the reaction Zn(N(CH3)2)(C2H5)* → Zn(C2H5)* + N(CH3)2* on Mo(110) was studied in rev-vdW-DF2 (remark: this method puts whole depositions too far uphill), where its ΔE of reaction with adsorbates at infinite separation equals -0.46 eV.
The reaction Ru(dmpd)2 → C14H21Ru* + H* (by C-H scission; Ru(dmpd)2 = bis(2,4-dimethylpentadienyl)ruthenium) at a full inhibitor layer of acetylacetone (enol) (bound by Hacac → C5H7O2* + ½ H2; 2.5 per nm²) on bare Ru(0001) surface (lateral cell area: 1.57 nm²) was studied in r²SCAN+rVV10 (remark: not checked against measurements; the inhibitors move aside, over an unknown barrier), where its E(adsorbed products) − E(separated reactants) equals 0.19 eV.
The reaction O-H* + (O)2Zr(C5H5)(NMe2)* → (O)3Zr(C5H5)* + HNMe2 (later ligand exchange; following O-H* + ZrCp(NMe2)3 → O-Zr(C5H5)(NMe2)2* + HNMe2 and then O-H* + O-Zr(C5H5)(NMe2)2* → (O)2Zr(C5H5)(NMe2)* + HNMe2; the grafted Zr is bonded to two O of the surface) on OH-terminated amorphous SiO2 (4.1 OH/nm²) (1.45 nm² slab cell) was studied in RPBE//r²SCAN+rVV10 (remark: not checked against measurements; may be largely strain; one patch of a glass that a learned potential made), where its ΔE_rxn (separated products) equals -0.17 eV, its ΔE(ads. products), pre-desorption reaction energy equals 0.04 eV and its desorption energy of the gaseous product equals -0.22 eV.
The reaction Mo(PhEt)2 → C16H19Mo* + H* (by C-H scission, on the surface's metal atoms; Mo(PhEt)2 = bis(ethylbenzene)molybdenum) at a full inhibitor layer of trimethoxy(propyl)silane (bound by Si(nPr)(OMe)3 → SiC5H13O2* + CH3O*; 1.7 per nm²) on bare TiN(100) (1.78 nm² cell) was studied in optB88-vdW//r²SCAN+rVV10 (remark: not checked against measurements), where its E(adsorbed products) − E(separated reactants) equals 0.46 eV.